Calculated properties

Q: What does rev-vdW-DF2//r2SCAN+rVV10 give for tricarbonyl(trimethylenemethane)ruthenium adsorbed on a full inhibitor layer of (dimethylamino)trimethylsilane (bound by SiMe3(NMe2) + H* → SiC3H9* + C2H7N; 2.5 per nm²) on disordered RuO2 layer on Ru(0001), with 3.8 OH per nm² (a model of ruthenium's native oxide) (1.57 nm² cell) (remark: not checked against measurements; its electronic state is in doubt; one patch of a glass that a learned potential made)?
A: The non-dissociative adsorption energy (negative if bound) is -0.43 eV.

Q: What does r2SCAN meta-GGA give for an O atom (neighbours Ga at 1.87 Å (which has 4 O), Ga at 1.90 Å (5 O), Ga at 1.93 Å (4 O); 2.35 Å from the defect) at interstitial H (charge -1; as H on metal; nearest metals Ga at 1.7 Å, Ga at 1.8 Å, Ga at 2.3 Å, Ga at 2.8 Å and In at 3.3 Å) in amorphous In-Ga mixed oxide with a molar In-to-Ga ratio of 1:5 (remark: not checked against measurements; a learned potential made the glass; usually not the lowest form at this charge; without the cell's charged background, about 0.2 eV higher per unit of positive charge; with the core hole its sign may differ)?
A: The O 1s BE shift (initial state only) vs. mean O BE of the defect-free film is 0.01 eV and the ΔEB(O 1s, initial state) with respect to the same site in the defect-free cell is -0.74 eV.

Task: estimate the optB86b-vdW on r2SCAN geometries result for migration of the Au interstitial in tantalum monocarbide (TaC) (#225) (remark: not checked against measurements).
Answer: migration barrier in all three dimensions 3.52 eV, highest saddle-point energy along the Au diffusion path relative to bulk Au 13.60 eV, energy cost of the true interstitial over the most stable form, where it replaces a host atom on its site 1.71 eV and diffusion barrier between interstitial sites, excluding paths that rest on a host atom's site 1.80 eV

Q: What does rev-vdW-DF2 on r2SCAN+rVV10 geometries give for the reaction Si-O + HF → Si-F + H-O of one molecule with one Si-O bond in amorphous SiO₂ with one OH group per six Si atoms (Si₃₆O₇₅H₆ model) (attack on the Si of an SiO4 unit at one 1.64 Å bond chosen for a low saddle point, leaving O shared by 2 Si with a bridging angle of 120°) (remark: barely checked against measurements; the glass is a bond-switching model; probably about 0.2 eV too low, to judge by coupled cluster on molecules)?
A: The E_act with respect to the molecule's most favorable state next to the bond is 1.05 eV.

Q: What does CCSD(T)//ωB97X-D3(BJ) give for the vapor-phase conversion of MoOCl₄ and CO to MoCl₄ and CO₂ via oxygen transfer (remark: the same calculation in ωB97M-V missed its lab check on activation energies; a far lower saddle may exist; its basis overbinds saddles with such heavy atoms, so the barrier is probably too low)?
A: The activation enthalpy at 298 K relative to the separated reactants on the singlet surface is 164.5 kJ mol⁻¹.

Task: estimate the HSE06 on r2SCAN geometries result for a Zn atom (bonded to 5 O; 2.33 Å from the defect) at interstitial H (charge +1; as a hydroxyl; nearest metals Zn at 2.3 Å, In at 2.6 Å, Ga at 2.6 Å, Zn at 2.7 Å and In at 3.0 Å) in a-InGaZnO₄ cooled at a rate of 270 × 10¹² K/s (remark: such values missed their lab check; a learned potential made the glass).
Answer: ⁶⁷Zn quadrupole coupling C_Q (eQV_zz/h) 17.4 MHz

Q: What does PBE0-D3(BJ)//ωB97X-D3(BJ) give for the gas-phase ion-pair formation e⁻ + (SiMe2OMe)2O → CH3Si(O)(CH3)OCH3⁻ + SiMe2(OMe)⁺ + e⁻ (parent molecule: 1,3-dimethoxytetramethyldisiloxane) (remark: not checked against measurements)?
A: The Eth (thermochemical, 0 K) is 8.88 eV.

Task: estimate the HSE06 hybrid DFT result for O(C)–V(Si) in 3C-silicon carbide (#216) (3C polytype, charge +1, spin 3/2, about C3v symmetry, nucleus: Si with 4 C at 1.88 to 1.89 Å, 4.61 Å from the atom with the most spin, mean of 6 alike) (remark: a state with opposed spins is lower; not HSE06's ground state).
Answer: spin density integrated over the atom's Voronoi cell 0.007 electrons, net s-electron spin within the atom's projector augmented-wave sphere 0.001 electrons, p-projected spin magnetization within the atom's PAW sphere 0.003 electrons and d contribution to the site's PAW-sphere spin magnetisation 0.001 electrons

Q: What does TASK give for a Si vacancy near the interface of pseudomorphic Si₀.₅Ge₀.₅ on Si(001) (4.9 Å into Si₀.₅Ge₀.₅ from interface 1, local environment 2 Ge + 2 Si) (remark: one site in one model; shallow levels aren't counted)?
A: The preferred charge state in the p-type limit (Fermi level at the Si₀.₅Ge₀.₅ VBM) is 0.00 e and the stable charge state at the CBM of Si₀.₅Ge₀.₅ is -2 e.

Q: What does rev-vdW-DF2 give for the band of the Si-O stretch of O bonded to C and Si (mixed with the motion of the slab's own bonds; O-C stretch of CH3 bonded to O; 8 modes per cell) on OCH₃-terminated α-cristobalite SiO₂(101) (4.9 OCH₃/nm²) (simulation cell of 1.6 nm²) (remark: such values missed their lab check in r2SCAN+rVV10; less sure, as it couples to atoms that were held)?
A: The intensity-weighted centroid of the harmonic frequencies is 806 cm⁻¹.

Task: estimate the r2SCAN+rVV10 result for the NH₂/Ge(100) adsorption system, bare p(2×2) substrate with buckled dimers (0.78 intact molecules per nm²).
Answer: shortest interfacial N-Ge bond, adsorbate N to substrate Ge 1.84 Å and largest change in N-H bond length on adsorption -0.013 Å

Q: What does HSE06 hybrid DFT give for P on N's site in wurtzite AlN (P63mc) (charge +3, spin 1/2, about C1 symmetry, nucleus: Al with 3 N at 1.83 to 1.85 Å and 1 P at 2.51 Å, 2.51 Å from the atom with the most spin) (remark: a lower, rearranged state exists; the isotropic part lacks core polarization)?
A: The isotropic ²⁷Al HFCC is -4.02 MHz and the ²⁷Al anisotropic hyperfine constant b (A∥ = a + 2b) is 7.35 MHz.

Task: estimate the HSE06 hybrid DFT result for Ag(Al) in CuAu-ordered Ga₀.₅Al₀.₅As (chemically ordered alloy).
Answer: E_ZPL (electron capture, initial charge -1) 1.01 eV, Franck-Condon shift dFC for capture of an electron by a center of charge -1 0.13 eV, ⟨ħω⟩ (e⁻ capture, initial q = -1) 33 meV, lower limit of the Huang-Rhys parameter for electron capture at q = -1 3.9, classical ΔEb for nonradiative electron capture at charge -1 1.48 eV and photoluminescence peak energy for radiative recombination of a conduction-band electron with the defect in charge state -1 0.88 eV

Q: What does r2SCAN meta-GGA give for an O atom (bonded to 2 Ga and 1 Zn; 3.44 Å from the defect) at interstitial H (charge +1; as a hydroxyl; nearest metals Zn at 2.5 Å, In at 2.7 Å, Zn at 2.8 Å, Ga at 3.0 Å and Zn at 3.0 Å) in amorphous In-Ga-Zn oxide (In:Ga:Zn = 1:3:2) (remark: not checked against measurements; a learned potential made the glass; without the cell's charged background, about 0.2 eV higher per unit of positive charge; with the core hole its sign may differ)?
A: The O 1s BE shift (initial state only) vs. mean O BE of the defect-free film is 0.15 eV and the ΔEB(O 1s, initial state) with respect to the same site in the defect-free cell is -0.01 eV.

Q: What does ωB97M-V//ωB97X-D3(BJ) give for the gas-phase DEA pathway of SiH₃(NSi₂H₆) with SiH₃⁻ as the ionic fragment and NSi₂H₆ as the neutral fragment (remark: not checked against measurements)?
A: The Eth (thermochemical, 0 K) is 3.23 eV.

Task: estimate the scalar-relativistic PBE0 result for a neutral Sb atom interacting with a neutral Au atom in vacuum (lowest state identified, atoms colliding head-on, vs. initial relative kinetic energy) (remark: not checked against measurements).
Answer: classical turning point at 1000 eV 0.766 Å and classical turning point at 3000 eV 0.564 Å

Q: What does optB88-vdW//rev-vdW-DF2 give for the Ir(C₂H₄) adsorbate on Ir(211) (remark: the same calculation in rev-vdW-DF2 missed its lab check)?
A: The formation energy relative to Ir(s), CH₄(g) and H₂(g) is 0.79 eV.

Task: estimate the HSE06 hybrid DFT result for Cl_O in amorphous In-Ga-Zn-O (In:Ga:Zn = 3:1:1) (O site originally coordinated by Ga (1.87 Å) and three In (2.18, 2.25 and 2.30 Å)) (remark: a learned potential made the glass; not checked against measurements; one site in one model).
Answer: ΔE_rxn of O vacancy filling (½Cl₂ reference, charge 0 → +1, EF = EC, negative when favored) -1.16 eV and ΔE_rxn of O vacancy filling (½Cl₂ reference, charge +2 → +1, EF = EC, negative when favored) -1.33 eV

Task: estimate the ωB97M-V//ωB97X-D3(BJ) result for the reactant-complex minimum on the gas-phase potential energy surface for the silylation MoBr₄ + Si₂H₆ → Mo(SiH₃)Br₃ + SiH₃Br (triplet state) (remark: not checked against measurements).
Answer: relative enthalpy at 298 K (vs. separated reactants) -11.0 kJ mol⁻¹

Task: estimate the transition-state theory on r2SCAN+rVV10 result for the reaction Si-CH3 + HF → Si-F + CH4 of one molecule with one Si-CH3 bond in organosilicate glass (SiCOH) with one methyl group to three Si (modelled as Si30C10O55H30) (at one 1.84 Å bond picked for a low transition state, with the attacked Si bonded to 3 O and 1 C, and the leaving C to 3 H and 1 Si at angles of 110°, 111° and 112° to the bond) (remark: not checked against measurements; the glass is a bond-switching model; no tunnelling or back reaction).
Answer: log10 prefactor (s⁻¹, incl. ZPE term, 900 °C) 12.3

Task: estimate the r2SCAN meta-GGA result for Pca21-phase ZrO₂ with tin on 3.12% of its cation sites and charge-uncompensated vacancies on 1.56% of its O sites (0 GPa, Zr₃₁SnO₆₃ quasirandom supercell, single configuration, single domain, 1-axis on the long axis, 3-axis on the polarization vector as defined from cubic fluorite) (remark: not checked against measurements).
Answer: piezoelectric stress constant e33 -1.29 C/m2, piezoelectric stress constant e31 -1.96 C/m2, piezoelectric stress constant e32 -1.99 C/m2, piezoelectric stress constant e15 -0.34 C/m2 and piezoelectric stress constant e24 0.73 C/m2

Task: estimate the r2SCAN meta-GGA result for t-phase Hf₀.₅Zr₀.₅O₂ (P42/nmc) with 18.8% Sc (cation-site basis) and 4.69% compensating O vacancies (O-site basis) (fully relaxed, single Hf₁₃Zr₁₃Sc₆O₆₁ SQS) (remark: not checked against measurements; the tetragonal cell is distorted, and is tetragonal only on average; nearer to cubic than to tetragonal).
Answer: average ion-clamped dielectric constant ε∞ 4.81

Q: What does r2SCAN meta-GGA give for an O atom (bonded to 3 In and 1 Ga at 1.82 to 2.28 Å) in amorphous In-Ga mixed oxide with a molar In-to-Ga ratio of 3:1 (pristine structure from quench run 2) (remark: such values missed their lab check; a learned potential made the glass)?
A: The oxygen-17 quadrupolar coupling C_Q is 2.75 MHz and the EFG asymmetry parameter η is 0.17.

Task: estimate the LAK on r2SCAN geometries result for a Zn atom (bonded to 5 O; to 4 O without the defect; 3.52 Å from the defect) at an O vacancy (charge 0; the missing O was bonded to 1 In and 3 Zn; nearest metals Zn at 1.7 Å, In at 1.9 Å, Zn at 2.1 Å, Zn at 2.4 Å and Zn at 3.2 Å) in amorphous In-Zn mixed oxide with a molar In-to-Zn ratio of 1:3 (remark: such values missed their lab check; a learned potential made the glass; it may ionize in a larger cell).
Answer: ⁶⁷Zn quadrupole coupling C_Q (eQV_zz/h) 22.8 MHz